{"compound": "amorphous SiO₂ surface with an OH density of 4.1 nm⁻²", "system": "bis(diethylamino)silane adsorbed on a full inhibitor layer of (dimethylamino)trimethylsilane (bound by SiMe3(NMe2) + H* → SiC3H9* + C2H7N; 2.8 per nm²), less one molecule per cell,, in-plane cell area 1.45 nm²", "method": "transition-state theory on r2SCAN+rVV10", "remark": "not checked against measurements; one patch of a glass that a learned potential made; the slab has a lower form; with estimated vibrations", "150 °C rate constant for desorption as the intact molecule, as log10(k/s⁻¹)": 11.7}